Computed values

[r²SCAN] InGa2Al3N6 (Cm), uniaxial [001] strain of +1%, laterally clamped: electron effective mass = 0.24 m0